| formula | space group | system | theory | remark | result | measured |
|---|---|---|---|---|---|---|
| α-BeSO$_4$ | - | mobile holes (h⁺) | HSE06 + SOC | The holes are so heavy that they may hop rather than move in bands, which the calculation assumes | Seebeck coefficient at 300 K (doping 1e+18 per cm³) 847 μV/K; Seebeck coefficient at 300 K (doping 1e+19 per cm³) 649 μV/K; Seebeck coefficient at 300 K (doping 1e+20 per cm³) 451 μV/K; Seebeck coefficient at 300 K (doping 1e+21 per cm³) 255 μV/K | - |
| MgS | R3m | at 600 K | r2SCAN meta-GGA | - | lattice thermal conductivity within one 100 nm grain (a) 9.8 W/(m K); lattice thermal conductivity within one 100 nm grain (b) 9.8 W/(m K); lattice thermal conductivity within one 100 nm grain (c) 8.7 W/(m K) | - |
| wurtz-stannite Cu$_2$CdSiS$_4$ | - | - | r2SCAN meta-GGA | - | band gap at 300 K in r2SCAN 1.26 eV | band gap 2.45 eV (wurtz-stannite, 300 K, indirect) |
| AgPdF$_3$ | P2$_1$/m | - | r2SCAN meta-GGA | - | strongest infrared line 513 cm-1; strongest infrared line's intensity 492 km/mol; total infrared intensity 859 km/mol; highest polar longitudinal frequency 579 cm-1 | - |
| Zr$_5$ZnSb$_3$ | P6$_3$/mcm | - | r2SCAN meta-GGA | - | electron phonon coupling lambda 0.24; three lowest branches share of lambda 7 %; superconducting temperature 0.00 K; superconducting temperature anisotropic 0.00 K; Sommerfeld coefficient with phonon enhancement 10 mJ/(K² mol of formula units); states of both spins at Fermi level 0.39 per eV per atom | - |
| Ca$_2$NbO$_3$N | Cmc2$_1$ | - | r2SCAN meta-GGA | - | largest longitudinal e 2.12 C/m²; largest longitudinal d 18.9 pC/N; largest shear d 28.8 pC/N; size of hydrostatic d 12.7 pC/N; largest longitudinal g 88.4 mV m/N; largest thickness coupling k2 13.5 % | - |
| RhGeTe$_3$ | R$\bar{3}$ | T/K = 600 | r2SCAN+rVV10 | - | median speed (heat carriers along the worst direction) 1.1 km/s; median lifetime (heat carriers along the worst direction) 61 ps | - |
| ZnBeS$_2$ | Pmn2$_1$ | - | r2SCAN meta-GGA | signs depend on the cell's orientation | second-harmonic coefficient (d32) 5.99 pm/V; second-harmonic coefficient (d31) -5.24 pm/V; second-harmonic coefficient (d33) -0.05 pm/V | - |